Calculated properties

gaseous GeEt⁻, triplet, anion of: ethylgermanium; r²SCAN-D4//ωB97X-D3(BJ) (remark: the singlet is spin-contaminated, so the true gap is probably about twice this); electronic energy of the singlet relative to the triplet 0.19 eV
amorphous phase of In-Ga-Zn-O with 2:3:1 cation stoichiometry, In atom (neighbours O at 2.12, 2.13, 2.15, 2.21 and 2.24 Å; nearest metal Ga at 3.05 Å; 2.33 Å from the defect) at an O vacancy (charge +1; the missing O was bonded to 2 In and 2 Ga; nearest metals Ga at 1.9 Å, In at 2.3 Å, Ga at 2.5 Å, In at 2.8 Å and In at 3.6 Å); HSE06 on r²SCAN geometries (remark: not checked against measurements; a learned potential made the glass; it may ionize in a larger cell; this method's Ga and In couplings were 30 to 70% too small in two measured radicals; the isotropic part lacks core polarization; this form is never the stable one in HSE06); isotropic ¹¹⁵In hyperfine coupling 346 MHz; principal ¹¹⁵In hyperfine value (smallest in size) 332 MHz; principal ¹¹⁵In hyperfine value (middle in size) 333 MHz; principal ¹¹⁵In hyperfine value (largest in size) 374 MHz
bixbyite In2O3 [Ia-3], Sn on In's site next to a vacancy of In, charge -1, spin 1/2, on the In site with 6 O at a mean 2.18 Å and the In site with 6 O at a mean 2.19 Å, about C1 symmetry; PBEsol on HSE06 geometries (remark: this charge is never the stable one); net spin on all the In atoms -0.02 electrons; net spin on all the O atoms 1.02 electrons; net spin on all the Sn atoms 0.00 electrons
fcc Ir Σ5 (210)[001] symmetric tilt grain boundary with C segregant, interstitial, 6.05 solute atoms per nm²; r²SCAN + Landauer transport (remark: this method missed its lab check on pure metals' clean boundaries; the solute changed the boundary's structure; may not be converged); specific resistance added to the clean boundary's 0.468 fΩ m²; specific resistance 0.923 fΩ m²; mean electron reflection probability 65.4 %; Landauer conductance per area 0.7087 ×10¹⁵ S/m²
β-Si₃N₄, Pt replacing Si, in its lowest form at each charge; DD-r²SCAN (remark: the supercell may bias an open shell's anisotropy; not checked against measurements); lowest principal value of the elastic dipole (positive if it expands the crystal) (charge -1, Fermi level at the valence band top) -0.7 eV; middle principal value of the elastic dipole (positive if it expands the crystal) (charge -1, Fermi level at the valence band top) 14.4 eV; highest principal value of the elastic dipole (positive if it expands the crystal) (charge -1, Fermi level at the valence band top) 26.0 eV
C₂H₅* decomposition to C₂H₄* + H* over Co/Si-terminated CoSi(100) with 15.4 atoms/nm² of predeposited silicon, 1.17 nm² cell; harmonic transition-state theory on RPBE//rev-vdW-DF2 (remark: the surface itself rearranges; the layer rearranges into a higher form than its reference, and a lower one may exist); log10 of the forward rate constant in s⁻¹ (200 °C) -4.3; log10 of the forward rate constant in s⁻¹ (300 °C) -1.3; log10 of the forward rate constant in s⁻¹ (400 °C) 0.8; log10 of the backward rate constant in s⁻¹ (300 °C, per site at unit coverages) -0.8
pristine Ru(0001), reaction Ru(tmm)(CO)3 → Ru(tmm)(CO)2* + CO* (Ru(tmm)(CO)3 = tricarbonyl(trimethylenemethane)ruthenium) at a full inhibitor layer of trimethoxy(propyl)silane (bound by Si(nPr)(OMe)3 → SiC6H15O3* + ½ H2; 1.9 per nm²), 1.57 nm² cell; r²SCAN+rVV10 (remark: the inhibitors move aside, over an unknown barrier); Bader charge of the reacting C atom at the transition state 0.75 e
N₂H₄ adsorbed on the clean W(110) surface, coverage 0.88 per nm², intact; r²SCAN+rVV10; net Bader charge on the adsorbate 0.07 e; work function change on adsorption -1.25 eV
gas-phase reaction MoCl4(NCMe)2 + SiH4 → MoHCl3(NCMe)2 + SiH3Cl, NCMe: acetonitrile; CCSD(T)//PBE0-D3(BJ) (remark: not checked against measurements); reaction enthalpy at 298 K 19.6 kJ/mol
an isolated pair of neutral H and Y atoms, lowest electronic state found, relative to the separate atoms; scalar-relativistic r²SCAN (remark: not checked against measurements); interaction energy (1.2 Å apart) 2.654 eV; interaction energy (1.3 Å apart) 0.758 eV; interaction energy (1.4 Å apart) -0.562 eV; interaction energy (1.5 Å apart) -1.460 eV
gaseous Ti(OH), name: hydroxotitanium; r²SCAN-D4//ωB97X-D3(BJ) (remark: the doublet is spin-contaminated, so the true gap may differ much; a ground state's spin is unsure); electronic energy of the doublet relative to the quartet 0.34 eV
SrF₂ (bulk) [Fm-3m], etch reaction SrF2(s) + 2 H(Me2amd)(g) → Sr(Me2amd)2(g) + 2 HF(g) (Me2amd = N,N'-dimethylacetamidinate); RPBE//r²SCAN+rVV10 (remark: only r2SCAN+rVV10 has a lab check's verdict); overall reaction energy per atom removed 4.39 eV
gas-phase reaction Hf(CH3O)(MeCp)2(CH3) + cyclo[NHSiH2NHSiH2] → Hf(NHSiH2NHSiH2OCH3)(MeCp)2(CH3), second reactant: a molecular model of a silazane ring of two Si; surface modeled: silicon nitride; PBE0-D3(BJ)//ωB97X-D3(BJ) (remark: not checked against measurements; a structure keeps a stray imaginary mode); reaction enthalpy at 298 K -99.1 kJ/mol
unsupported 5-cation-layer ZrO₂ (1̄11) slab cleaved from the monoclinic P21/c phase, with 1 HF taken up on each face per 44 Å² cell; one-shot HSE06 on r²SCAN+rVV10 orbitals and geometries (remark: not checked against measurements); surface energy (mean of both faces, relative to the crystal and free HF at 0 K) 0.42 J/m²; energy relative to the bulk monoclinic (P21/c) phase and free HF at 0 K 116.9 meV per cation; energy change from the bare film (per HF taken up, negative if favorable) -1.722 eV
SiH4 adsorbed on Si-terminated C54-TiSi2(111) precovered with 8.8 Br per nm², 1.36 nm² cell; rev-vdW-DF2 (remark: the surface itself rearranges; the layer rearranges into a lower form than its reference; the layer has a lower arrangement that the search missed; the search may have missed a lower arrangement of the layer; may include a further rebuilding of the surface; the layer is metastable); net Bader charge on the adsorbate 0.00 e; work function change on adsorption 0.00 eV; highest harmonic wavenumber of the adsorbate 2181 cm-1
am-InGaZnO₄, Zn atom (neighbours O at 1.92, 1.99, 2.01 and 2.01 Å; H at 1.76 Å; nearest metal Zn at 2.79 Å; 1.76 Å from the defect) at interstitial H (charge 0; as H on metal; nearest metals Zn at 1.7 Å, Zn at 1.8 Å, In at 2.4 Å, Zn at 2.5 Å and In at 3.2 Å); HSE06 on r²SCAN geometries (remark: a learned potential made the glass; this form is never the stable one in HSE06); net s spin on the atom (in its PAW sphere) -0.010 electrons; net p spin on the atom (in its PAW sphere) -0.002 electrons; net d spin on the atom (in its PAW sphere) 0.059 electrons